Calculated properties

HSE06 (partly with r2SCAN force constants) + T-matrix predicts that Y incorporated on the Si sublattice (Y_Si) in β-silicon carbide (q = +1, 2 unpaired spins) (remark: not checked against measurements; the defect's scattering is probably a little low; a charged defect's resonance can depend on the cell's size; leaves out scattering by the defect's spin or reorientation; from a small supercell, whose images affect the defect strongly) has a lowest resonant phonon-scattering frequency, sharp or broad, from the scattering phase shifts of 2.8 THz.

r2SCAN + T-matrix gives interstitial H in diamond-cubic Ge (Fd-3m) (charge -1) (remark: not checked against measurements) a lowest resonant phonon-scattering frequency, sharp or broad, from the scattering phase shifts of 4.6 THz.